First-principles data

Formula	Space group	Functional	net spin moment [Bohr magnetons per atom]
Ba₂AgF₆	Cmce	r²SCAN	0.11
La₄Ni₃O₁₀	I4/mmm	r²SCAN+U	0.24